Calculated properties

We ran DFT (PBEsol) on layered perovskite Sr2VO4 (+1.5% biaxial strain in the (110) plane) and found that its electronic DOS in a window of about ±0.2 eV centered on the Fermi energy is 0.322 states/eV per atom, its spin polarisation of the electronic states near the Fermi level is 82.68 %, its largest local spin magnetic moment μ_spin is 0.594 μB, its strain-induced change in total energy is 4.778 meV atom⁻¹ and its avg. in-plane stress (+ = tension) is 3.987 GPa.

When FeCoMn2 (F-43m) is calculated with DFT (PBEsol), the electronic DOS in a window of about ±0.2 eV centered on the Fermi energy is 1.112 states/eV per atom, the mean magnitude of the group velocity on the Fermi surface is 1.744 10⁵ m/s, the spin polarisation of the electronic states near the Fermi level is 64.13 % and the largest local spin magnetic moment μ_spin is 2.578 μB.

We ran vdW-DF-cx on trigonal RuCoNiSi6 (P3m1, No. 156) (+5.4% shear strain between [1-100] and [11-20]) and found that its electronic DOS in a window of about ±0.2 eV centered on the Fermi energy is 0.372 states/eV per atom.

When trigonal ZrWMo2N4 (P-3m1, No. 164) is calculated with PW91, the electronic DOS in a window of about ±0.2 eV centered on the Fermi energy is 0.387 states/eV per atom.